DFT results

HSE06 predicts that Fe3GaO6 in P3 has a net moment of 0.17 μB/atom.